First-principles data

Within SevenNet-0 (machine-learned potential), Mg3SSeTe in Cm (remark: without LO-TO splitting) is found to have a highest zone-center phonon frequency of 305 cm-1.
Within HISS, Sr3MgAg2 in P4/mmm is found to have a volume of 33.4 Å³/atom.
Pt3Au2 in P-3m1 (+3% biaxial strain in the (11-20) plane, other dimensions held) was studied in DFT-LDA, where its density of states within about 0.2 eV of the Fermi level equals 1.036 states/eV per atom.
ordered Sc₀.₇₅In₀.₂₅N in Cmmm (+1.5% isotropic strain within the (001) plane) was studied in DFT-LDA, where its calculated smallest direct gap equals 0.620 eV.